Computed values

| formula | space group | theory | result |
|---|---|---|---|
| Y4Au3Ga | Pmm2 | DFT-r2SCAN | volume-normalized absorption cross section of a small nanosphere in water (400–700 nm) 29 μm²/μm³; volume-normalized absorption cross section of a small nanosphere in water (700–1350 nm) 5.6 μm²/μm³ |
| BaMgAu | P4/nmm | DFT-r2SCAN | Fermi-level DOS including spin-orbit effects 0.75 per eV per atom |